Simulation summary

bare Ru(0001), reaction C4H9S* → C4H9* + S* at a full inhibitor layer of butanethiol (bound by BuSH → C4H9S* + ½ H2; 5.7 per nm²), 1.57 nm² cell
functional: r2SCAN+rVV10
S–C separation at the saddle point for the bond that breaks: 2.33 Å
lower bound on the imaginary frequency along the reaction coordinate at the transition state: 288 cm^-1
zero-point energy correction to the activation energy: -0.06 eV